Simulation summary

a-InGaZnO$_4$, O atom (bonded to 2 In and 2 Ga; 3.61 Å from the defect) at an O vacancy holding one H (charge -1; as H on metal; the missing O was bonded to 3 In and 1 Ga; nearest metals In at 1.6 Å, In at 1.8 Å, In at 2.2 Å, Zn at 3.5 Å and Ga at 3.6 Å) / HSE06 on r²SCAN geometries (remark: such values missed their lab check; a learned potential made the glass; metals trap two of the electrons, and in HSE06 such forms are almost never as stable as charge +1; the sign means little, as η is near 1) / ¹⁷O quadrupole coupling C_Q (eQV_zz/h) 1.41 MHz